Zn$_{3}$BeO$_{4}$ in I-42m, no. 121, light: 220, lifetime: 1, gap: HSE06, bands: semilocal / AMSET (on r2SCAN's bands) / electron mobility (μ$_{e}$) of the cell's absorber 219.8 cm²/Vs / hole mobility in the cell 13.6 cm²/Vs